| crystal | symmetry | system | theory | remark | result |
|---|---|---|---|---|---|
| Ag3(SeO4)F | P-43m | free carriers (electrons) | HSE06 + spin-orbit coupling | - | Seebeck coefficient at 300 K (doping 1e+18 per cm³) -365 μV/K; Seebeck coefficient at 300 K (doping 1e+19 per cm³) -178 μV/K; Seebeck coefficient at 300 K (doping 1e+20 per cm³) -52 μV/K |
| Hg3TeS2 | Cc | hole carriers | r2SCAN + spin-orbit coupling | The undoped crystal's own electrons and holes change the coefficient by 10 μV/K or more up to 10¹⁹ per cm³ at 300 K, up to 10²⁰ at 600 K and up to 10²⁰ at 900 K, and the second set's often at heavier doping and lower temperature too. Those values, of which some even have their sign reversed, hang on the gap, and on giving electrons and holes the same relaxation time. r2SCAN usually makes a gap too narrow | Seebeck coefficient at 300 K (doping 1e+18 per cm³) -51 μV/K; Seebeck coefficient at 300 K (doping 1e+19 per cm³) 114 μV/K; Seebeck coefficient at 300 K (doping 1e+20 per cm³) 123 μV/K; Seebeck coefficient at 300 K (doping 1e+21 per cm³) 50 μV/K |
| Sr4N2S | Cmcm | hole carriers | HSE06 + spin-orbit coupling | - | Seebeck coefficient at 300 K (doping 1e+18 per cm³) 549 μV/K; Seebeck coefficient at 300 K (doping 1e+19 per cm³) 352 μV/K; Seebeck coefficient at 300 K (doping 1e+20 per cm³) 166 μV/K; Seebeck coefficient at 300 K (doping 1e+21 per cm³) 54 μV/K |
| Na6Be8O11 | P-1 | hole carriers | HSE06 + spin-orbit coupling | - | Seebeck coefficient at 300 K (doping 1e+18 per cm³) 729 μV/K; Seebeck coefficient at 300 K (doping 1e+19 per cm³) 531 μV/K; Seebeck coefficient at 300 K (doping 1e+20 per cm³) 333 μV/K; Seebeck coefficient at 300 K (doping 1e+21 per cm³) 144 μV/K |
| Sr2ZnAs2 | Cmc21 | hole carriers | r2SCAN + spin-orbit coupling | The undoped crystal's own electrons and holes change the coefficient by 10 μV/K or more up to 10¹⁸ per cm³ at 900 K, and the second set's often at heavier doping and lower temperature too. Those values hang on the gap, and on giving electrons and holes the same relaxation time. r2SCAN usually makes a gap too narrow. HSE06 gives these bands a gap of 1.12 eV | Seebeck coefficient at 300 K (doping 1e+18 per cm³) 401 μV/K; Seebeck coefficient at 300 K (doping 1e+19 per cm³) 215 μV/K; Seebeck coefficient at 300 K (doping 1e+20 per cm³) 85 μV/K; Seebeck coefficient at 300 K (doping 1e+21 per cm³) 34 μV/K |
| Cu2O | Cmcm | electrons | HSE06 + spin-orbit coupling | - | Seebeck coefficient at 300 K (doping 1e+18 per cm³) -522 μV/K; Seebeck coefficient at 300 K (doping 1e+19 per cm³) -325 μV/K; Seebeck coefficient at 300 K (doping 1e+20 per cm³) -139 μV/K; Seebeck coefficient at 300 K (doping 1e+21 per cm³) -32 μV/K |
| Y2ZnSe4 | Fd-3m | free carriers (electrons) | HSE06 + spin-orbit coupling | - | Seebeck coefficient at 300 K (doping 1e+18 per cm³) -297 μV/K; Seebeck coefficient at 300 K (doping 1e+19 per cm³) -125 μV/K; Seebeck coefficient at 300 K (doping 1e+20 per cm³) -35 μV/K |
| CuMg2InSe4 | Cm | free carriers (electrons) | HSE06 + spin-orbit coupling | - | Seebeck coefficient at 300 K (doping 1e+18 per cm³) -253 μV/K; Seebeck coefficient at 300 K (doping 1e+19 per cm³) -96 μV/K; Seebeck coefficient at 300 K (doping 1e+20 per cm³) -28 μV/K |
| K4CdBr6 | R-3c | free carriers (electrons) | HSE06 + spin-orbit coupling | - | Seebeck coefficient at 300 K (doping 1e+18 per cm³) -382 μV/K; Seebeck coefficient at 300 K (doping 1e+19 per cm³) -194 μV/K; Seebeck coefficient at 300 K (doping 1e+20 per cm³) -59 μV/K |
| orthorhombic BaF2 | - | free carriers (electrons) | r2SCAN + spin-orbit coupling | - | Seebeck coefficient at 300 K (doping 1e+18 per cm³) -462 μV/K; Seebeck coefficient at 300 K (doping 1e+19 per cm³) -267 μV/K; Seebeck coefficient at 300 K (doping 1e+20 per cm³) -101 μV/K; Seebeck coefficient at 300 K (doping 1e+21 per cm³) -33 μV/K |
| LiBeBO3 | P-1 | free carriers (electrons) | r2SCAN + spin-orbit coupling | - | Seebeck coefficient at 300 K (doping 1e+18 per cm³) -440 μV/K; Seebeck coefficient at 300 K (doping 1e+19 per cm³) -247 μV/K; Seebeck coefficient at 300 K (doping 1e+20 per cm³) -89 μV/K; Seebeck coefficient at 300 K (doping 1e+21 per cm³) -36 μV/K |
| β′-MoO3 | P21/c | electrons | r2SCAN + spin-orbit coupling | - | Seebeck coefficient at 300 K (doping 1e+18 per cm³) -563 μV/K; Seebeck coefficient at 300 K (doping 1e+19 per cm³) -368 μV/K; Seebeck coefficient at 300 K (doping 1e+20 per cm³) -189 μV/K; Seebeck coefficient at 300 K (doping 1e+21 per cm³) -40 μV/K |